Computed values

According to r2SCAN+rVV10, the band of the Si-O stretch of OH bonded to Si (mixed with the motion of the slab's own bonds; bend of OH bonded to Si; 7 modes per cell) at the reacting site before the step Hf-O-H* + HfCl4 → Hf-O-HfCl3* + HCl (earlier: HfCl4 binds at O-H and loses Cl as HCl, then H2O replaces the grafted group's Cl with OH, releasing HCl (three times)) on α-cristobalite SiO2(101) with 4.9 single silanols per nm² (1.6 nm² cell) has an average length of the bonds undergoing the stretching vibration of 1.620 angstrom, a Cartesian IFC between the bonded atoms in the bond direction of 27.8 eV/Å² and a portion of the band attributable to the stated motion of 60 %.